First-principles data

| formula | symmetry | theory | result |
|---|---|---|---|
| rock-salt YP | Fm-3m | DFT-r2SCAN | ρ(300 K) for 8 nm × 8 nm wire from r2SCAN 131.8 micro-ohm cm; ρph(300 K) × density 149.7 μΩ cm g/cm³ |
| epsilon-Ti₂N | - | DFT-r2SCAN | ρ(300 K) for 8 nm × 8 nm wire from r2SCAN 18.5 micro-ohm cm |
| NiBi2 | Fm-3m | DFT-r2SCAN | ρ(300 K) for 8 nm × 8 nm wire from r2SCAN 23.3 micro-ohm cm |
| Sn₄InMgLi₄ | #123 | DFT-r2SCAN | ρ(300 K) for 8 nm × 8 nm wire from r2SCAN 13.7 micro-ohm cm |
| ZnIrMgLi | #216 | DFT-r2SCAN | ρ(300 K) for 8 nm × 8 nm wire from r2SCAN 22.8 micro-ohm cm |
| AlNi | #198 | DFT-r2SCAN | ρ(300 K) for 8 nm × 8 nm wire from r2SCAN 57.6 micro-ohm cm |
| Ti₂GeC MAX phase | - | DFT-r2SCAN | ρ(300 K) for 8 nm × 8 nm wire from r2SCAN 27.7 micro-ohm cm |
| BeCaSi | #187 | DFT-r2SCAN | ρ(300 K) for 8 nm × 8 nm wire from r2SCAN 49.0 micro-ohm cm |
| Al₂Ir₃Mg₂ | #139 | DFT-r2SCAN | ρ(300 K) for 8 nm × 8 nm wire from r2SCAN 16.6 micro-ohm cm |
| HfAs | #194 | DFT-r2SCAN | ρ(300 K) for 8 nm × 8 nm wire from r2SCAN 28.6 micro-ohm cm |
| YbCu2Si2 | I4/mmm | DFT-r2SCAN | ρ(300 K) for 8 nm × 8 nm wire from r2SCAN 18.0 micro-ohm cm |
| PtRhMg₂ | #225 | DFT-r2SCAN | ρ(300 K) for 8 nm × 8 nm wire from r2SCAN 16.8 micro-ohm cm |
| MgIr2Ga | Fm-3m | DFT-r2SCAN | ρ(300 K) for 8 nm × 8 nm wire from r2SCAN 12.1 micro-ohm cm |
| ReWTa₂ | #225 | DFT-r2SCAN | ρ(300 K) for 8 nm × 8 nm wire from r2SCAN 17.0 micro-ohm cm |
| C11b CuHf₂ | - | DFT-r2SCAN | ρ(300 K) for 8 nm × 8 nm wire from r2SCAN 47.2 micro-ohm cm |
| Li₃P₂ | #139 | DFT-r2SCAN | ρ(300 K) for 8 nm × 8 nm wire from r2SCAN 49.0 micro-ohm cm; ρph(300 K) × density 67.0 μΩ cm g/cm³ |